{"formula": "TiCoAl4", "sg": "Amm2", "xc": "EAM (force field)", "G_VRH [GPa]": 38.98, "E_VRH [GPa]": 101.3, "ν_VRH": 0.300, "speed of sound (longitudinal, polycrystalline) [km/s]": 6.017, "vt (polycrystal) [km/s]": 3.216, "Debye temperature ΘD from the average sound velocity [K]": 426.5}
{"formula": "Ta2Mo3S5Se5", "sg": "Cm", "xc": "HSE06+D3(BJ)", "calculated energy band gap [eV]": 0.00}
{"formula": "SrPd2Bi2", "sg": "P-1", "case": "Mg_Bi defect (5-fold site), on 1 of 12 sublattice sites", "xc": "DFT-r2SCAN", "mean density of states in a window of roughly ±0.4 eV centred on EF [states/eV per atom]": 0.454}
{"formula": "Mo3VSeTe7", "sg": "P3m1", "case": "Bi_Te defect (site 6 of 7), on 1 of 21 sublattice sites", "xc": "rVV10", "total spin magnetic moment of the cell [μ_B]": 3.956, "highest spin moment of any atom [μ_B]": 1.242}
{"formula": "BaTiF5", "sg": "C2/c", "xc": "PBEsol+U", "highest spin moment of any atom [μ_B]": 0.918}
{"formula": "MgFeCr4O8", "sg": "Imm2", "case": "neutral Cr vacancy (site 2 of 2), 28-atom cell", "xc": "DFT-PBEsol", "average outward displacement of the defect's nearest neighbors [Å]": 0.181, "largest displacement of a host atom [Å]": 0.234}
{"formula": "ZnCd4S4Se", "sg": "P1", "xc": "DFT-PBEsol", "cell volume per atom [Å^3/atom]": 24.0}
{"formula": "Cd2SiGeP2As2", "sg": "P1", "xc": "DFT-HSE06", "cell volume per atom [Å^3/atom]": 23.2}
{"formula": "Ta3MoW2Al2", "sg": "I4mm", "xc": "OFR2", "cell volume per atom [Å^3/atom]": 16.3}
{"formula": "(110) LaPdIn4 surface", "sg": "Cmcm", "case": "8.8 Å thick layer", "xc": "DFT-HSE06", "mean density of states in a window of roughly ±0.2 eV centred on EF [states/eV per atom]": 0.539}
{"formula": "MgZn3S2Se2", "sg": "R3m", "xc": "DFT-r2SCAN", "unit cell dimension a [Å]": 3.945, "cell length c [Å]": 38.95}
{"formula": "Cd3HgS2Se2", "sg": "R3m", "case": "In_Hg defect, on 1 of 4 sublattice sites", "xc": "rev-vdW-DF2", "remark": "doubtful: it includes the strain energy of another functional's geometry", "substitution energy [eV]": -0.61}